Calculated properties

We ran MACE-MPA-0+D3(BJ) (machine-learned potential) on ordered Mg0.375Zn0.625O (P3m1) (P3m1 ordering, 38% unlike pairs) and found that its energy relative to the P3m1 ordering with 12% unlike pairs is -1.546 meV atom⁻¹.